Within r²SCAN+rVV10 on rev-vdW-DF2 geometries, an ordered monolayer of the alcohol C4H10O (R-OH → RO* + ½ H2, R = butyl) on clean Rh(111) single-crystal surface (molecular coverage 4.6 nm⁻², 2 per periodic cell) (remark: this kind of calculation missed its lab check; such changes were mostly too negative) is found to have a change in work function on coating of -1.74 eV.

Within GGA-PBEsol, Mg_6 cluster on the clean InP(110) surface (lowest-energy structure found, unreacted with the surface) (remark: the same calculation in r2SCAN+rVV10 missed its lab check; the intact adatom is only metastable; a larger cell may hold a lower, longer shape; the flat form isn't level) is found to have a binding energy per atom against isolated adatoms (positive if bound) of 0.00 eV and an energy to detach one atom as an isolated adatom of 0.17 eV.

a bilayer of GaSe-type GaInTe2 (Te-Ga-In-Te from the bottom) on GaSe-type GaInTe2 (Te-In-Ga-Te from the bottom) in AbbA AccA stacking (anion positions in capital letters, lowest atomic plane first) was studied in r²SCAN+rVV10 (remark: not checked against measurements), where its energy relative to AbbA BaaB stacking equals 90.57 meV per unit cell and its interlayer spacing between the facing atomic planes equals 4.341 Å.

Within rev-vdW-DF2, Ru(EtCp)2 adsorbed on Al-terminated RuAl(100) precovered with 6.2 CH3 per nm² (1.61 nm² of surface per periodic cell) is found to have a shortest bond from adsorbate C to surface Al of 2.50 Å, a longest C-C bond length within the adsorbate of 1.53 Å and a longest Ru-C bond length within the adsorbate of 2.21 Å.

Interstitial N in cubic Sc2O3 (Ia-3) was studied in r²SCAN (remark: this charge state isn't settled), where its Bader charge of the N atom (defect charge +1) equals -0.24 e.

a free-standing (001) film of 6 cation layers cut from polar orthorhombic (Pca21) ZrO2 (polar axis c, 1×2 cell, with 2 × (OH⁻ added on the positive face and H⁺ added on the negative face), doped with 1 Be for Zr and 1 O vacancy per 53 Å² cell, dopants in the middle layers) was studied in r²SCAN+rVV10 (remark: not checked against measurements; includes a rearrangement of a face), where its solution energy (taking up wurtzite BeO and giving off monoclinic ZrO2) equals 1.611 eV per Be.

Within r²SCAN+rVV10 on rev-vdW-DF2 geometries, an ordered monolayer of the carboxylic acid C9H18O2 (R-COOH → RCOO* + ½ H2, R = octyl) on bare Nb(110) (3.72 molecules per nm², 2 per cell) (remark: this kind of calculation missed its lab check; such changes were mostly too negative; a carboxylate has bent over, and binds through its carbon too) is found to have a change in work function on coating of -1.17 eV.

Within DD-r²SCAN, Ga$_{\mathrm{As}}$-V$_{\mathrm{As}}$ in zinc-blende GaAs (F$\bar{4}$3m) (total magnetic moment 1 μB for q = 0 and 0 μB for q = -1, metastable configuration at q = -1) is found to have a mass-weighted displacement ΔQ between the charge states (0/-1) of 3.11 amu^½ Å and a largest displacement of an atom between the charge states (0/-1) of 0.18 Å.

An As$_{\mathrm{Zn}}$ center in cubic ZnTe (charge state +1, free-carrier scattering neglected, defect concentration 1 × 10²⁰ cm⁻³) was studied in PBEsol (partly with r²SCAN force constants) + T-matrix and Boltzmann transport (remark: the same calculation in r2SCAN missed its lab check on dopants that give free carriers; from a small supercell, whose images affect the defect strongly), where its mean phonon-defect scattering rate from the mass change alone (0.5 THz) equals 0.00059 ns⁻¹, its mean phonon-defect scattering rate from the mass change alone (1 THz) equals 0.020 ns⁻¹, its mean phonon-defect scattering rate from the mass change alone (1.5 THz) equals 0.37 ns⁻¹ and its mean phonon-defect scattering rate from the mass change alone (2 THz) equals 0.39 ns⁻¹.

Within RPBE//rev-vdW-DF2, the decomposition of SiH$_{4}$* to SiH$_{3}$* + H* over silicon-terminated NiSi$_{2}$(111) with preadsorbed nickel (13.0 atoms/nm²) (1.15 nm² of surface per periodic cell) (remark: it binds differently on the clean surface) is found to have an energy of the transition state less that on the clean surface, both relative to the gas of -1.90 eV.

F$_{\mathrm{C}}$-P$_{\mathrm{C}}$ in 4H-SiC (4H polytype, charge +1, spin 1/2, on the quasi-cubic site of C and the quasi-cubic site of C, about C1 symmetry, nucleus: P with 4 Si at 2.16 to 2.24 Å, part of the defect, 3.54 Å from the atom with the most spin) was studied in HSE (remark: the isotropic part lacks core polarization), where its principal ³¹P hyperfine value (smallest in size) equals 47.3 MHz, its principal ³¹P hyperfine value (middle in size) equals 47.8 MHz and its principal ³¹P hyperfine value (largest in size) equals 66.5 MHz.

Within GGA-PBEsol, the band of the antisymmetric Hf-N stretch of N bonded to two C and Hf (mixed with the rock of CH3 bonded to N; symmetric N-C stretch of CH3 bonded to N; one mode per cell) at the reacting site after the step Ge-O-H* + Hf(NMe2)4 → Ge-O-Hf(NMe2)3* + HNMe2 (earlier: GeCl4 binds at O-H and loses Cl as HCl, then H2O replaces the grafted group's Cl with OH, releasing HCl (three times)) on α-cristobalite SiO2(101) with 4.9 single silanols per nm² (1.6 nm² cell) (remark: not checked against measurements; the product may have lower forms; rough, from few k-points) is found to have an infrared intensity (per cell, summed over both in-plane directions) of 47 km/mol.

Within r²SCAN, O$_{\mathrm{i}}$-V$_{\mathrm{Hf}}$ in orthorhombic HfSi$_{2}$ (Cmcm) (remark: not checked against measurements) is found to have a formation energy relative to that of O's most stable site (extreme Hf-rich limit, where a native defect costs no energy) of 2.20 eV, a formation energy relative to that of O's most stable site (extreme Si-rich limit, where a native defect costs no energy) of 0.00 eV and a formation energy relative to that of O's most stable site (chemical potentials midway between their two extremes) of 0.81 eV.

Within PBE0-D3(BJ) on r²SCAN+rVV10 geometries, the reaction Si-C + H2S → Si-SH + H-C of one molecule with one Si-C bond in amorphous silicon oxycarbide with 9% C and no H (modelled as Si42C10O64) (at one 2.05 Å bond picked for a low transition state, with the attacked Si bonded to 2 O and 2 C, and the leaving C to 4 Si at angles of 100°, 101° and 113° to the bond) (remark: barely checked against measurements; the glass is a bond-switching model; probably about 0.2 eV too low, to judge by coupled cluster on molecules) is found to have a transition-state energy (relative to the free gas and the empty glass) of 1.49 eV and an activation barrier (from the molecule's lowest state beside the bond) of 1.98 eV.

Within r²SCAN, a Ga atom (bonded to 5 O; 3.13 Å from the defect) at interstitial H (charge +1; as a hydroxyl; nearest metals Ga at 2.5 Å, In at 2.7 Å, In at 2.8 Å, Ga at 3.1 Å and In at 3.1 Å) in amorphous InGaO_x (In/Ga = 2/1) (remark: such values missed their lab check; a learned potential made the glass; includes a lasting rearrangement of the glass) is found to have a quadrupole coupling C_Q of ⁷¹Ga of 12.4 MHz and a field-gradient asymmetry η of 0.59.

Within rev-vdW-DF2//r²SCAN+rVV10, the reaction HF(g) → F(surface) + 1/2 H2(g) on initially bare HfN(100), after adsorbing 14.7 F per nm² (0.81 nm² cell) (remark: not checked against measurements; a rebuilt layer, which a real surface needn't reach; r2SCAN+rVV10's magnetism here may be an artefact) is found to have a mean reaction energy (from zero up to this coverage) of -1.93 eV.